{"formula": "SiBN cluster model Si(NH2)3-NHBH2 at the first transition state of its H3PO4-facilitated Si–N hydrolysis in water", "case": "3 further explicit waters, etchant at 1 mol/L, associative path; at this point: Si-O forms", "xc": "ωB97M-V/SMD//B3LYP-D4", "Wiberg bond order between the central Si and the leaving N": 0.73, "IAO net charge q(Si) of the central atom [e]": 1.80, "intrinsic atomic orbital (IAO) charge of the departing nitrogen [e]": -0.97, "Wiberg bond index of the forming Si–O bond": 0.03}
{"formula": "a-InZnO (In:Zn = 1:2)", "case": "O atom (bonded to 4 Zn; 1.80 Å from the defect) at interstitial H (charge -1; as a hydroxyl; nearest metals Zn at 2.2 Å, Zn at 2.2 Å, Zn at 2.6 Å, In at 2.7 Å and In at 2.9 Å)", "xc": "DFT (r2SCAN)", "remark": "such values missed their lab check; a learned potential made the glass; it may ionize in a larger cell; metals trap two of the electrons, and in HSE06 such forms are almost never as stable as charge +1; the sign means little, as η is near 1", "¹⁷O NMR quadrupolar coupling parameter C_Q [MHz]": -3.01, "quadrupolar asymmetry parameter ηQ": 0.99}